Calculations on intermetallic Rh4NiAu [P4/mmm] with DFT-LDA yield a density of states N(E) averaged over approximately EF ± 0.2 eV of 1.612 states/eV per atom.